Simulation summary

At the PBEsol level, tetragonal Zn2CdBe2Te5 in I-4m2, No. 119 shows a bulk modulus K of 52 GPa. According to rVV10, triclinic PdSe2Br6 in P-1, No. 2 has a lowest zone-center optical phonon frequency (negative if imaginary) of 38.72 cm-1. At the r2SCAN+rVV10 level, BSe in R-3m shows a cell length a of 3.257 Å, a unit-cell edge length c of 21.24 Å, a calculated density of 4.584 g/cm3, an average nearest-neighbor distance of 1.888 Å and a closest interatomic contact involving boron of 1.682 Å. According to PBEsol, tetragonal ZnZrMg in P4/nmm, No. 129 has a bulk modulus K of 70 GPa. According to SevenNet-0 (machine-learned potential), Hg3ZnS3Te in Pm has a Voigt–Reuss–Hill shear modulus of 12.45 GPa, a VRH-averaged elastic modulus E of 34.20 GPa, a polycrystalline Poisson's ratio ν (Hill average) of 0.374, a longitudinal sound speed in the polycrystalline material of 3.043 km s⁻¹, a polycrystalline transverse sound velocity of 1.365 km s⁻¹ and a Debye temperature from elastic wave velocities of 151.5 K. According to LDA, monoclinic AlBN2 in Cm, No. 8 (+1.5% (001) biaxial strain) has a calculated direct band gap of 3.426 eV. According to PBEsol, trigonal PbCs2Cl6 in P-3m1, No. 164 has an elastic constant C33 of 14.82 GPa, an elastic constant C44 of 1.89 GPa, a polycrystalline Poisson's ratio ν (Hill average) of 0.314, a longitudinal sound speed in the polycrystalline material of 2.062 km s⁻¹, a polycrystalline transverse sound velocity of 1.074 km s⁻¹ and a Debye temperature from elastic wave velocities of 113.5 K. According to r2SCAN, rhombohedral SnPd2Ca in R-3m, No. 166 (+4.5% uniaxial deformation along [1-100]) has a calculated bandgap energy of 0.00 eV. At the MS-B86bl level, rhombohedral InCuTe2 in R3m, No. 160 (remark: doubtful: it includes the strain energy of another functional's geometry) shows a formation energy of -0.22 eV atom⁻¹. Experiment gives InCuTe2 (I-42d) a formation enthalpy of -107.1 kJ/mol. At the HSE12s+SOC level, rhombohedral Cu3InO2 in R-3m, No. 166 (external pressure of 15 GPa) shows a density of states within about 0.2 eV of the Fermi energy of 0.094 states/eV per atom. At the PBEsol level, MgTiF6 in Fm-3m shows a Voigt–Reuss–Hill shear modulus of 41.12 GPa, a VRH-averaged elastic modulus E of 105.5 GPa, an elastic constant C11 of 198.1 GPa, an elastic constant C12 of 22.14 GPa and an elastic constant C44 of 23.33 GPa. At the HSE06 level, tetragonal Pb2CdBeP4 in I-4, No. 82 (in the unit cell of BeCdSn2P4) shows a calculated direct band gap of 0.667 eV.